DFT (r2SCAN) gives an O atom (bonded to 1 In, 1 Ga and 1 Zn; 2.72 Å from the defect) at an O vacancy (charge +2; the missing O was bonded to 3 In and 1 Zn; nearest metals In at 2.1 Å, In at 2.4 Å, Zn at 2.5 Å, In at 2.8 Å and Zn at 3.1 Å) in amorphous In-Ga-Zn oxide (In:Ga:Zn = 2:1:1) (remark: such values missed their lab check; a learned potential made the glass; includes a lasting rearrangement of the glass) a quadrupole coupling C_Q of ¹⁷O of 5.05 MHz and a field-gradient asymmetry η of 0.27.
ωB97M-V/SMD//B3LYP-D4 predicts that the aqueous cleavage of the Si-Si bond of Si(AsH2)(SiH3)(OH)-SiH3 (a cluster model of silicon with arsenic) by water (3 further explicit waters, in pure water, direct path with no adduct) (remark: this method missed its lab check; the change with temperature is unreliable) has a Gibbs energy barrier at 80 °C (largest rise from the reactants or any minimum reached first) of 118.6 kJ/mol, a log10 of the Eyring rate per bond in s⁻¹ (80 °C, in pure water) of -4.7, a Gibbs energy barrier at 160 °C (largest rise from the reactants or any minimum reached first) of 132.7 kJ/mol and a log10 of the Eyring rate per bond in s⁻¹ (160 °C, in pure water) of -3.0.
HSE06 ΔSCF on r²SCAN geometries gives interstitial H in tetragonal SrTiO3 in I4/mcm (charge +1, atom: O with 1 H at 0.97 Å, 2 Ti at 2.11 Å and 4 Sr at 2.65 to 3.03 Å, 1.0 Å from the defect) (remark: such values missed their lab check) a core-level O 1s binding-energy shift (relative to the same site in the perfect crystal) of 2.18 eV and a core-level O 1s binding-energy shift (relative to the mean over O's sites in the perfect crystal) of 2.18 eV.
rev-vdW-DF2 gives the reaction dmpd* → CH3C(CH2)CHC(CH2)CH2* + H* on Ru(10-15) (dmpd: 2,4-dimethylpentadienyl) a C-H distance in the transition state (breaking bond) of 1.49 Å, a magnitude of the transition state's imaginary frequency (rigid slab) of 683 cm-1, a net Bader charge on the adsorbate in the transition state of -0.46 e and a zero-point correction to the forward barrier of -0.14 eV.
r²SCAN+rVV10 on rescaled rev-vdW-DF2 geometries gives the Ir_Mo defect 3.1 Å beneath the Si-terminated surface of tetragonal MoSi2(112) (remark: the same calculation in rev-vdW-DF2 missed its lab check on pure metals) a substitution energy (Ir taken from solid Ir, Mo returned to solid Mo) of 0.28 eV and a segregation energy (from the like site 5.0 Å deep, negative if this site is favored) of -0.25 eV.
r²SCAN+rVV10 predicts that a single Ru adatom on Si(111), with one F on each top Si atom (remark: it lies within the top layers, so is no ordinary adatom; may depend on the cell and k-mesh; an idealized termination) has a distance to the nearest Si atom (at its lowest site) of 2.34 Å, a height above the clean surface's outermost atom (at its lowest site) of -1.44 Å, a Bader charge (at its lowest site) of -0.84 e and a magnitude of its Hirshfeld spin moment (at its lowest site) of 0.12 μB.
optB88-vdW//rev-vdW-DF2 gives the surface reaction RhH(CO)2(ads) + H(ads) → Rh(CO)2(ads) + H2(ads) on Al/Rh-terminated RhAl(110) (remark: the same calculation in rev-vdW-DF2 missed its lab check) an activation barrier from the separately adsorbed reactants of 1.92 eV.
rev-vdW-DF2 gives the reaction Mo(EtCp)* → Mo(cyclo[C(CH2CH2)CHCHCHCH])* + H* on Mo(110) a C-H distance in the transition state (breaking bond) of 1.54 Å, a magnitude of the transition state's imaginary frequency (rigid slab) of 1032 cm-1, a net Bader charge on the adsorbate in the transition state of -1.51 e and a zero-point correction to the forward barrier of -0.17 eV.
transition-state theory on rev-vdW-DF2//r²SCAN+rVV10 predicts that the reaction O-H* + Ru(tmm)(CO)3 → O-Ru(CO)3(tmm·H)* (Ru(tmm)(CO)3 = tricarbonyl(trimethylenemethane)ruthenium) at a full inhibitor layer of bis(dimethylamino)dimethylsilane (bound by SiMe2(NMe2)2 + H* → SiC4H12N* + C2H7N; 1.7 per nm²), less one molecule per cell, on amorphous HfO2 with 6.7 OH/nm² (1.19 nm² surface unit cell, gas-phase pressure of 10 Pa) (remark: not checked against measurements; one patch of a glass that a learned potential made; the product can fall back, so it assumes a further step that takes 1 s; with estimated vibrations) has a log10 of the net rate per site in s⁻¹, ignoring competing reactions (150 °C) of -12.8, a log10 of the net rate per site in s⁻¹, ignoring competing reactions (250 °C) of -13.1 and a log10 of the net rate per site in s⁻¹, ignoring competing reactions (350 °C) of -13.3.
r²SCAN ΔSCF predicts that Hf incorporated on the Si sublattice (HfSi) in 4H-carborundum (4H polytype, charge 0, on the Si site with 4 C at 1.88 to 1.89 Å, atom: Si with 4 C at 1.88 to 1.92 Å, 4.9 Å from the defect) (remark: such values missed their lab check; the frozen core may make Si's shifts 10 to 20% too large) has a core-level Si 2p binding-energy shift (relative to the same site in the perfect crystal) of 0.13 eV, a core-level Si 2p binding-energy shift (relative to the mean over Si's sites in the perfect crystal) of 0.11 eV, an initial-state part of the Si 2p shift (relative to the same site in the perfect crystal) of 0.16 eV and a final-state (screening) part of the Si 2p shift (relative to the same site in the perfect crystal) of -0.03 eV.
PBE0-D3(BJ)//ωB97X-D3(BJ) gives the gas-phase ion-pair formation e⁻ + Si(NMe2)4 → Si(NMe2)3⁺ + NMe2⁻ + e⁻ (remark: not checked against measurements) a thermochemical threshold energy at 0 K of 8.57 eV.
PBE0-D3(BJ)//ωB97X-D3(BJ) gives gaseous ZnF(NH2) (name: amidofluorozinc) (remark: not checked against measurements) a vertical ionization energy of 9.94 eV, an adiabatic ionization energy of 9.51 eV, an adiabatic electron affinity of 0.29 eV and an anion vertical detachment energy of 1.38 eV.
scalar-relativistic Hartree-Fock gives an isolated P⁰–K⁰ atom pair (lowest unrestricted SCF solution located) (remark: unlike r2SCAN's) a net number of unpaired spins (2 Å apart) of 2.
RPBE on r²SCAN+rVV10 geometries gives a wurtzite AlN(0001) capacitor with short-circuited Mo(110) electrodes (thickness 8 cation planes, bcc-Mo strained in plane to the ferroelectric, atomically sharp interfaces, monodomain) (remark: the same calculation in r2SCAN+rVV10 missed its lab check; includes any change in the interface's bonding) a change in the electron barrier on polarization switching (pointing away from the electrode minus toward it) of -0.61 eV.
r²SCAN+rVV10//rev-vdW-DF2 predicts that an ethylcyclopentadienyl adlayer on the mixed Al/Ni-terminated NiAl(110) surface (A = 0.94 nm²) (remark: not checked against measurements) has a mean formation energy per adsorbate (1.1 per nm², against CH4(g) and H2(g)) of 7.13 eV, a mean formation energy per adsorbate (2.1 per nm², against CH4(g) and H2(g)) of 7.23 eV, a mean formation energy per adsorbate (3.2 per nm², against CH4(g) and H2(g)) of 7.51 eV and a mean formation energy per adsorbate (4.3 per nm², against CH4(g) and H2(g)) of 7.61 eV.
ωB97M-V/SMD//B3LYP-D4 gives the wet-etch step in which HF in water breaks the Si-O bond of the SiO2 cluster model Si(OH)3-OSiH3 (1 further explicit water, etchant at 1 mol/L, associative path) (remark: this method missed its lab check; in ωB97M-V/SMD it lies below a neighboring minimum, so is no barrier from that side) a Gibbs energy of the third transition state relative to the separated reactants (Si-O breaks, 25 °C) of 32.9 kJ/mol.
LAK on r²SCAN geometries gives an O atom (bonded to 2 In, 1 Ga and 1 Zn; 3.57 Å from the defect) at an O vacancy (charge 0; the missing O was bonded to 3 In and 1 Ga; nearest metals In at 1.8 Å, In at 2.0 Å, In at 2.2 Å, Ga at 2.4 Å and Ga at 3.3 Å) in non-crystalline InGaZnO4 (remark: such values missed their lab check; a learned potential made the glass) a quadrupole coupling C_Q of ¹⁷O of -2.93 MHz.
DFT (r2SCAN) gives defect complex of an oxygen vacancy and an added hydrogen atom near the a-HfO2/a-InGa3Zn2O8 heterointerface (depth in a-InGa3Zn2O8 = 0.7 Å, relative to interface 2) (remark: one site in one model; one charge is only metastable; the glass itself may hold the carrier; the passivant doesn't stay bonded at the defect; a nearby site is lower; a lower state of another sort isn't counted; includes a wider rearrangement of the stack; its depth differs with its charge; the same calculation in HSE06 missed its lab check) a transition level above valence band of amorphous InGa3Zn2O8 (+3/+1) of 1.94 eV.
RPBE//r²SCAN+rVV10 predicts that the reaction O-SiHMe2* + H2O → O-SiMe2(OH)* + H2 (co-reactant's ligand exchange; following O-H* + SiH2Me2 → O-SiHMe2* + H2; the grafted Si is bonded to one O of the surface) on amorphous SiO2 with 4.1 OH/nm² (surface supercell of 1.45 nm²) (remark: not checked against measurements; one patch of a glass that a learned potential made) has an adsorption energy before reaction (negative if bound) of -0.26 eV, a reaction energy (from the separated reactants to the separated products) of -0.99 eV, a reaction energy (from the separated reactants to the separated products, at the best site found) of -0.99 eV, a reaction energy (from the separated reactants to the adsorbed products, before desorption) of -0.96 eV and a desorption energy of the gaseous product of -0.03 eV.
ωB97M(2)//PBE0-D3(BJ) predicts that the gas-phase reaction Ru(C4H6)(CO)3 → Ru(CO)3 + butadiene (C4H6: butadiene) (remark: not checked against measurements) has a bond dissociation enthalpy at 298 K of 303.4 kJ/mol.
rev-vdW-DF2 gives Ta((CH3)3CNH2)(NH2) adsorbed on N-terminated ε-TaN(10-11) a net Bader charge on the adsorbate of 0.85 e, a work function change on adsorption (one adsorbate per 1.12 nm²) of -1.63 eV and a highest harmonic wavenumber of the adsorbate of 3420 cm-1.
LAK on r²SCAN geometries predicts that a Ga atom (bonded to 4 O; 3.86 Å from the defect) at interstitial H (charge -1; as a hydroxyl; nearest metals Zn at 2.6 Å, Ga at 2.6 Å, In at 2.8 Å, Ga at 2.9 Å and Zn at 3.3 Å) in amorphous InGaZnO_x (In/Ga/Zn molar ratio 3/2/1) (remark: such values missed their lab check; a learned potential made the glass; metals trap two of the electrons, and in HSE06 such forms are almost never as stable as charge +1; includes a lasting rearrangement of the glass) has a quadrupole coupling C_Q of ⁷¹Ga of 14.1 MHz.
r²SCAN+rVV10 gives the etch step (*NH)2(*O)Si(OH) + HF(g) + NH3(g) → (*NH)(*O)SiF(OH) + *NH2 + NH3(g) (HF breaking the Si-N back bond, with NH3 as the proton's relay) on a-Si2N2O (1.7 NH2 nm⁻², 3.4 OH nm⁻², 3.4 NH nm⁻²) (Si center, neighbors before reaction O (1.62 Å), O (1.66 Å), N (1.70 Å) and N (1.73 Å), scission of the 1.73 Å bond, 1.18 nm² cell) (remark: one patch of a glass that a learned potential made; one site of one small amorphous model; the surface is metastable, as it has a lower form) a highest occupied level of the slab (before the step, relative to vacuum) of -5.58 eV, a lowest unoccupied level of the slab (before the step, relative to vacuum) of -1.15 eV, a change in the cell's outward dipole (at the transition state, from the surface before the step) of 0.31 e Å and a Hirshfeld charge of the reacting Si atom (at the transition state) of 0.48 e.
rev-vdW-DF2 predicts that Al(C2H5)3Cl(ads) on RuAl(100) with Al termination (remark: a pose with a barely broken bond is lower; some starts fell apart, so it may be short-lived) has a shortest bond from adsorbate C to surface Al of 2.53 Å, a shortest bond from adsorbate Cl to surface Al of 2.38 Å, a longest Al-C bond length within the adsorbate of 2.03 Å, a longest C-C bond length within the adsorbate of 1.54 Å and a Al-Cl bond length within the adsorbate of 2.39 Å.
B3LYP-D4/C-PCM predicts that the second transition state in the aqueous cleavage of the Si-O bond of Si(OH)3-OSi(OH)3 (a cluster model of SiO2) by acetic acid (3 further explicit waters, etchant at 1 mol/L, associative path; at this point: H transfer) has a Si-O distance (bond to the leaving group) of 1.811 Å and a magnitude of the imaginary frequency of 522 cm-1.
a collision-limit estimate on CCSD(T)//PBE0-D3(BJ) predicts that the gas-phase reaction B(iBu)Cl2 → BCl2 + iBu (remark: not checked against measurements) has a log10 of an upper bound on the high-pressure rate constant in s⁻¹ (200 °C) of -27.7, a log10 of an upper bound on the high-pressure rate constant in s⁻¹ (300 °C) of -19.4 and a log10 of an upper bound on the high-pressure rate constant in s⁻¹ (400 °C) of -13.6.
HISS gives interstitial H near the interface of amorphous Al2O3 on amorphous InGaZnO4 (0.1 Å into the amorphous Al2O3 from interface 2, bonded to 1 O at charge +1, bonded to 1 Ga at charge -1) (remark: one site in one model; shallow levels aren't counted; its depth differs with its charge) a stable charge across the gap of amorphous InGaZnO4 of 1 e.
optB86b-vdW gives a 5-layer stack of WSe2 in AbA BaB AcA CbC BcB stacking (sites lettered from the bottom, anions in capitals) (remark: not checked against measurements) a mean electrostatic potential at layer 2's atoms minus layer 1's (from the bottom) of 8.2 mV, a mean electrostatic potential at layer 3's atoms minus layer 2's (from the bottom) of -49.9 mV, a mean electrostatic potential at layer 4's atoms minus layer 3's (from the bottom) of -50.1 mV and a mean electrostatic potential at layer 5's atoms minus layer 4's (from the bottom) of -9.8 mV.
hybrid DFT (HSE06) predicts that magnesia has an on-site force constant of O (in any direction) of 12.8 eV/Å².
ωB97M-V/SMD//B3LYP-D4 predicts that W–O bond cleavage in WO2(OH)-OWO2OH (a cluster model of WO3) by OH⁻ in aqueous solution (3 additional explicit water molecules, 1 M etchant, hydrolysis) (remark: this method missed its lab check; the change with temperature is unreliable; the metal has fewer neighbors than in many solids, so may react far more easily than its film; the metal may hold too few waters; ωB97M-V's barriers on metals are below measured ones; forms with a further bridge, which can be much lower, were left out) has a Gibbs energy barrier at 80 °C (largest rise from the reactants or any minimum reached first) of 51.8 kJ/mol and a log10 of the Eyring rate per bond in s⁻¹ (80 °C, 1 mol/L of etchant) of 5.2.
hybrid DFT (HSE06) predicts that polar orthorhombic (Pca21) Hf0.5Zr0.5O2 with Tm on 18.8% of the cation sites and compensating vacancies on 4.69% of the O sites (zero external stress, one Hf13Zr13Tm6O61 SQS supercell, one domain, index 1 for the long axis and 3 for the polar axis, pointing along P relative to fluorite) (remark: not checked against measurements; the polar phase is strongly distorted) has a piezoelectric constant d33 of -0.4 pm/V, a piezoelectric constant d31 of 0.6 pm/V, a piezoelectric constant d32 of -1.6 pm/V, a piezoelectric constant d15 of 3.0 pm/V, a piezoelectric constant d24 of 9.6 pm/V and a piezoelectric constant d33,f of a clamped film (along c) of -0.78 pm/V.
RPBE//rev-vdW-DF2 predicts that SiCl adlayer/C49-TiSi2(021) (Si-terminated, a < c < b) (A = 1.36 nm²) (remark: not checked against measurements; the surface itself rearranges) has a mean formation energy per adsorbate (5.2 per nm², against SiH4(g), HCl(g) and H2(g)) of -0.80 eV and a mean formation energy per adsorbate (8.1 per nm², against SiH4(g), HCl(g) and H2(g)) of -0.57 eV.